Calculated properties

## Zn4SSe2Te (I-42m)
Stillinger-Weber (force field) results
volume: 24 Å³ per atom

## CdLu3N (Pm-3m)
MACE-MPA-0 (machine-learned potential) results
bulk elastic modulus: 91 GPa

## La2Ni3Ge (P-6m2), -0.5% biaxial strain in the (0001) plane
MS0 results
mean density of states in a window of roughly ±0.2 eV centred on EF: 0.670 states/eV per atom
strain energy per atom: 0.458 meV/atom
mean in-plane stress σ∥ (positive = tensile): -0.949 GPa

## CdZn6S7 (R3m)
HSE06 results
unit cell dimension a: 3.876 Å
c: 66.82 Å
D_calc: 4.178 g/cm3
⟨dNN⟩: 2.358 Å
min. S–1NN distance: 2.341 Å
maximum first-shell bond length around sulfur: 2.533 Å